[r2SCAN+rVV10] bare Al(111), reaction N2H4 → NHNH2* + H* (dissociative adsorption), 1.10 nm² cell (remark: this method missed its lab check on barriers): barrier height referenced to the adsorbed state = 1.01 eV, E_TS relative to separated reactants = 0.08 eV, activation energy for the back reaction = 1.33 eV
[DFT-HSE06] interstitial H near the Ge(001)/SiO2 interface, distance to interface 2 = 1.0 Å, in a-SiO2, CN(O) = 1 at q = +1, CN(O) = 1 at q = -1 (remark: one site in one model; includes a wider rearrangement of the stack; the H stays a proton, with its electrons on the stack's own atoms; this method missed its lab check): ε_vert(-1→0) − E_V(Ge) = 0.01 eV, reorganization energy in the final charge state, q = -1 → 0 = 0.56 eV, mass-weighted distortion ΔQ (0/-1) = 6.9 amu^½ Å
[HISS] an S vacancy with added NH near the interface of amorphous SiO2 on monolayer MoS2, 1.5 Å into the monolayer MoS2 from interface 1 (remark: one site in one model; shallow levels aren't counted): charge state of lowest formation energy for E_F from E_v to E_c of monolayer MoS2 = 0.00 e
[PBEsol on HSE06 geometries] baddeleyite (ZrO2), Nb_Zr-Si_Zr pair, charge 0, spin 1/2, about C1 symmetry, nucleus: Zr with 7 O at 2.03 to 2.31 Å, 3.94 Å from the atom with the most spin (remark: hardly checked against measurements for such a metal; the isotropic part is numerically unsure by about 3 MHz; the isotropic part lacks core polarization): ⁹¹Zr Fermi contact term A_iso = -7.71 MHz